First-principles data

* cubic perovskite F₃MnTl: r2SCAN (remark: not the ground state) mean atomic volume 15 Å^3/atom